Computed values

Ca3S8SnSr3 (space group R-3m, rhombohedral), -3% strain applied along the [11-20] axis; DFT (r2SCAN); computed band gap 1.4 eV
C6N4 (space group P21/c, monoclinic), at a pressure of 2 GPa; HSEsol; computed band gap 2.8 eV
Cu3NbS2Te2 (space group Cmm2), on the lattice of Cu3VS2Te2; DFT (PBEsol); computed band gap 0.9 eV
Ag5AlF8 (space group C2/m); hybrid DFT (HSE06); computed band gap 2.4 eV
Mg4Te3S (space group Cm); hybrid DFT (HSE06); computed band gap 2.7 eV
Cd3STe4Zn2 (space group Cm, monoclinic); B1WC; computed band gap 1.5 eV
F4Rb2V (space group I4/mmm, tetragonal), biaxially strained by -1% in the (001) plane; hybrid DFT (HSE06); computed band gap 3.2 eV
AlB2N3 (space group P3m1, trigonal), at a pressure of 2.5 GPa; hybrid DFT (HSE06); computed band gap 4.4 eV
AlC4CuN4 (space group P-43m, cubic); DFT (PBEsol); computed band gap 3.1 eV
AgAlHg2S2Se2 (space group Cm, monoclinic); hybrid DFT (HSE06); computed band gap 0.9 eV
Au4Zr (space group I4/m, tetragonal), cell parameters taken from TiAu4; hybrid DFT (HSE06); computed band gap 0.0 eV
AcCuTeO6 (space group P312), +1.2% shear strain between [11-20] and [0001]; PBEsol0; computed band gap 3.2 eV
CdSe3TeZn3 (space group P3m1, trigonal), uniaxial ε_[11-20] = +1.5%, ε_⊥ = 0; hybrid DFT (HSE06); computed band gap 0.7 eV
Ta3Nb3As3Sb2P (space group C2), -0.75% biaxial strain in the (001) plane; hybrid DFT (HSE06); computed band gap 0.0 eV
AsBaK (space group P63/mmc, hexagonal); evGW@r2SCAN; computed band gap 1.5 eV
AsCuLa (space group P63/mmc, hexagonal); WC; computed band gap 0.0 eV
Mo3N4V (space group P-6m2, hexagonal), +1.2% shear deformation between [0001] and [1-100]; r2SCAN+SOC; computed band gap 0.0 eV
As2Cd (space group I4122, tetragonal); DFT (LDA); computed band gap 0.3 eV [expt.: band gap 1.0 eV (approximate value, crystalline)]
rock-salt InN (space group Fm-3m), -2.4% biaxial strain in the (110) plane; hybrid DFT (HSE06); computed band gap 1.2 eV [expt.: unstrained InN (P63mc): band gap 0.7 eV (300 K, direct)]
Cs3Ag3As2 (space group R-3m); BLYP; computed band gap 1.5 eV
Ca5O6V (space group C2/m, monoclinic), +1% strain applied along the [010] axis; r2SCANh (remark: not the ground state); computed band gap 2.4 eV
Hg4S4TeZn (space group Imm2, orthorhombic), cell parameters taken from Cd4ZnS4Te; r2SCAN+SOC; computed band gap 0.0 eV
InSe2Y (space group R-3m, rhombohedral); hybrid DFT (HSE06); computed band gap 1.0 eV
Br3CdCl3RbSb (space group P1, triclinic); hybrid DFT (HSE06); computed band gap 4.0 eV